{"compound": "aq. reaction producing CH₃COOH + Si(OH)₃(OSiH₂OH) from CH₃C(O)OOH + Si(OH)₃(SiH₂OH)", "system": "1 M undissociated species in pure water, implicit solvent only", "method": "ωB97M-V/C-PCM//B3LYP-D4", "remark": "checked against only a few measurements", "Gibbs free energy of reaction at 25 °C [kJ/mol]": -586.2}
{"compound": "the aqueous reaction S(O)2(OH)(OOH) + Si(OH)2(SiH3)2 → H2SO4 + Si(OH)2(SiH3)(OSiH3)", "system": "undissociated molecules at 1 mol/L in pure water, no explicit solvent", "method": "r²SCAN-D4/SMD//B3LYP-D4", "remark": "checked against only a few measurements", "Gibbs free energy of reaction at 25 °C [kJ/mol]": -549.5}
{"compound": "the aqueous reaction HF + SiCl(OH)2(OSiH3) → HCl + SiF(OH)2(OSiH3)", "system": "undissociated molecules at 1 mol/L in pure water, no explicit solvent", "method": "ωB97M-V/SMD//B3LYP-D4", "remark": "checked against only a few measurements; the continuum hydrates HF too weakly", "Gibbs free energy of reaction at 25 °C [kJ/mol]": -44.6, "electronic reaction energy [kJ/mol]": -38.5}
{"compound": "the aqueous reaction H2SO4 + Si(OH)3(OB(OH)2) → S(O)2(OH)(OB(OH)2) + Si(OH)4", "system": "undissociated molecules at 1 mol/L in pure water, no explicit solvent", "method": "DLPNO-CCSD(T)/CBS//B3LYP-D4 plus ωB97M-V/SMD solvation", "remark": "checked against only a few measurements", "Gibbs free energy of reaction at 25 °C [kJ/mol]": 12.7}
{"compound": "aq. reaction producing SiHF₂(GeH₃) + H₂ from HF + SiH₂F(GeH₃)", "system": "1 M undissociated species in pure water, implicit solvent only", "method": "ωB97M-V/C-PCM//B3LYP-D4", "remark": "checked against only a few measurements", "Gibbs free energy of reaction at 25 °C [kJ/mol]": -113.6}
{"compound": "aqueous reaction SiF3(N(SiH3)2) + H3PO4 → SiF3(OP(O)(OH)2) + SiH3(NHSiH3)", "system": "1 M undissociated species in pure water, implicit solvent only", "method": "PBE0-D3(BJ)/SMD//B3LYP-D4", "remark": "checked against only a few measurements", "Gibbs free energy of reaction at 25 °C [kJ/mol]": -12.5}
{"compound": "aqueous-phase reaction between H₂O and Si(OH)₃(OB(OH)₂) producing B(OH)₃ and Si(OH)₄", "system": "1 M undissociated species in pure water, implicit solvent only", "method": "ωB97M-V/C-PCM//B3LYP-D4", "remark": "checked against only a few measurements", "Gibbs free energy of reaction at 25 °C [kJ/mol]": -9.5}
{"compound": "solution-phase reaction H₂SO₄ + In(OH)₂(PH₂)(H₂O) → S(O)₂(OH)(OIn(OH)₂(H₂O)) + PH₃ (solvent: water)", "system": "1 M undissociated species in pure water, implicit solvent only", "method": "LC-ωPBE-D3(BJ)/SMD//B3LYP-D4", "remark": "checked against only a few measurements", "Gibbs free energy of reaction at 25 °C [kJ/mol]": -68.0}